DFT results

Compound	Space group	System	Functional	Calculated band gap Eg [eV]
VCo	Pm-3m	+3% uniaxial strain along [111]	HSE03	0.00
monoclinic Al2SeSCl2	Pm	-	HSE06+D3	4.70
HfNbS4	P-3m1	+2.4% uniaxial strain along [1-100], other dimensions held	DFT (LDA)	0.00
tetragonal LaCu2Ga2	P4/nmm	on the lattice of SrCu2Ga2	PBEsol+U	0.00